{"compound": "F-terminated amorphous Al₂O₃ (7.2 F nm⁻²)", "system": "Pt atom (bonded to 8 C) of intact adsorbed Pt(MeCp)Me3, adsorbed at an areal density of 0.90/nm²", "method": "r2SCAN ΔSCF on r2SCAN+rVV10 geometries", "remark": "its lab check passed, but had no case like this; one small patch, and a learned potential made the glass; the surface is metastable, as it has a lower form; its calibration, in a metal, may not carry over; less sure for a transition metal in a compound", "core-level Pt 4f7/2 binding energy (from the vacuum level of the adsorbate-free surface, calibrated to one measured line) [eV]": 79.82}
{"compound": "bare Pt(111)", "system": "surface Pt atom (bonded to 8 Pt, and to Al of the adsorbate; level with the adsorbate-free surface's top heavy atom; one of 3 alike) beside the adsorbed product of the step AlMe2* → AlMe* + Me* (earlier: AlMe3 monomer dissociates at its bond to Me), coverage 0.94 per nm²", "method": "RPBE ΔSCF on r2SCAN+rVV10 geometries", "remark": "its lab check passed, but had no case like this; one Me had left the Al atom beforehand, which the equation doesn't show; the program warned about the relaxation's electronic state; the product may have lower forms", "core-level Pt 4f7/2 binding energy (from the Fermi level, calibrated to one measured line) [eV]": 70.75, "core-level Pt 4f7/2 binding-energy shift (relative to the substrate's own line) [eV]": -0.31}
{"compound": "bare Si0.5Ge0.5(100), with buckled dimers (p(2×2))", "system": "Pt atom (in C8H13Pt; bonded to 3 C, and to Ge of the surface) of reacted Pt(MeCp)Me3 (split into C8H13Pt (on Ge and Si) and CH3 (on Si)), coverage 0.82 per nm²", "method": "r2SCAN ΔSCF on r2SCAN+rVV10 geometries", "remark": "its lab check passed, but had no case like this; one random arrangement of the alloy; its calibration, in a metal, may not carry over; other products may be lower; less sure, as electrons probably drifted into a level that the hole pulls down; less sure for a transition metal in a compound", "core-level Pt 4f7/2 binding energy (from the vacuum level of the adsorbate-free surface, calibrated to one measured line) [eV]": 77.89}